First-principles data

Au3HfTe4 (P-43m) | r2SCAN+rVV10 | Re(ε) at 633 nm: 12 | Im(ε) at 633 nm: 2.1
orthorhombic Ce₃NiS₆ (Cmc2₁, No. 36) | DFT-r2SCAN | orbital-resolved DOS at E_F for Ce 5d (eV⁻¹ per Ce atom): 0.041 | orbital-resolved DOS at E_F for Ce 4f (eV⁻¹ per Ce atom): 4.52 | orbital-resolved DOS at E_F for Ni 3d (eV⁻¹ per Ni atom): 0.11 | orbital-resolved DOS at E_F for S 3p (eV⁻¹ per S atom): 0.048
monoclinic Ag₂CdGeTe₂Se₂ (C2, No. 5) | r2SCAN+rVV10 | electron effective mass m*: 0.09 m_0
Y3CuTe2 (C2/m) | r2SCAN+rVV10 | bare conduction-electron plasma energy E_p: 2.31 eV | lowest of the three principal unscreened plasma energies: 1.79 eV | lowest bulk plasmon energy: 14.63 eV | total solar absorptance of an opaque surface: 56 % | daylight transmission at 10 nm thickness: 57 % | spectral width of the indefinite-permittivity range: 0.00 eV
tetragonal EuYTl₂ (P4/mmm, No. 123) | DFT-r2SCAN | g(E_F): 0.62 per eV per atom
rhombohedral MgCuGa₂ (R3m, No. 160) | DFT-r2SCAN | unscreened plasma frequency: 6.94 eV | r.m.s. Fermi speed: 12.2 ×10⁵ m/s | ρ_0λ product: 12.8 ×10⁻¹⁶ Ω m² | ħω_p,min: 6.41 eV | ħω_p (max): 7.20 eV | ρ_0λ along the best axis: 12.1 ×10⁻¹⁶ Ω m²
tetragonal LaRu₂As₂ (I4/mmm, No. 139) | DFT-r2SCAN | incompressibility: 110 GPa
monoclinic RbPbTaS₄ (P2₁/m, No. 11) | r2SCAN+rVV10 | energy spacing of the two uppermost valence bands: 0.00 eV
monoclinic PuS₂Cl₂ (C2/m, No. 12) | r2SCAN+rVV10 | net magnetization: 0.0 μB/atom
trigonal CaNi₆B₄ (P-3m1, No. 164) | DFT-r2SCAN | bare conduction-electron plasma energy E_p: 3.26 eV | lowest of the three principal unscreened plasma energies: 3.19 eV | lowest bulk plasmon energy: 10.32 eV | Q_LSP (−ε′/ε″) at 633 nm: 0.05 | total solar absorptance of an opaque surface: 46 % | daylight transmission at 10 nm thickness: 35 %
La6C2N (C2/m) | r2SCAN+rVV10 | incompressibility: 38 GPa
6H-SrIrO3 (C2/c) | DFT-r2SCAN | d_NN(Ir–O): 1.98 Å | d_NN(Sr–O): 2.45 Å
orthorhombic Nb₅P₃ (Pnma, No. 62) | DFT-r2SCAN | g(E_F): 0.52 per eV per atom
orthorhombic Mg₆Zn₅Al (Cmmm, No. 65) | DFT-r2SCAN | ρλ along the worst axis: 10.9 ×10⁻¹⁶ Ω m²
vacancy-ordered double perovskite Cs₂PtCl₆ (Fm-3m, No. 225) | r2SCAN+rVV10 | electron effective mass m*: 0.87 m_0
monoclinic Na₄Ru(NO₂)₆·H₂O (C2/c, No. 15) | r2SCAN shifted to the HSE06 gap | lowest photon energy with direct absorption coefficient α_dir ≥ 1 μm⁻¹: 3.95 eV | computed absorption edge offset above E_g: 0.04 eV | lowest photon energy with direct absorption coefficient α_dir ≥ 10 μm⁻¹: 4.04 eV | direct optical absorption coefficient α at λ = 589 nm: 0.00 per μm | η_max of an ideal 0.5 μm thick solar cell (direct transitions only): 0.1 %